{"formula": "an O vacancy with added 2 F near the interface of amorphous HfO2 on amorphous SiO2", "case": "0.8 Å into the amorphous SiO2 from interface 1", "xc": "r2SCAN", "remark": "one site in one model; a nearby site is lower; a lower state of another sort isn't counted; not checked against measurements", "E_bind (>0 if bound) with respect to 2 separate F_i at 4.8 Å inside a-SiO₂, EF at the a-HfO₂ valence-band maximum [eV]": 6.20}